When a gain peak (mostly the O-H stretch of weakly hydrogen-bonded OH bonded to Mg and Si) in the infrared difference spectrum (after less before, reacting groups only, field normal to the surface, 20 cm-1 line width) of the step Mg-O-H* + HfCl4 → Mg-O-HfCl3* + HCl (earlier: MgCp2 binds at O-H and loses Cp as CpH, then H2O replaces the grafted group's Cp with OH, releasing CpH) on α-cristobalite SiO2(101) with 4.9 single silanols per nm² (1.6 nm² cell) is calculated with r²SCAN+rVV10 (remark: such values missed their lab check in r2SCAN+rVV10; other bonds also changed, which the equation doesn't show; the product may have lower forms), the vibrational frequency in the harmonic approximation is 3589 cm^-1.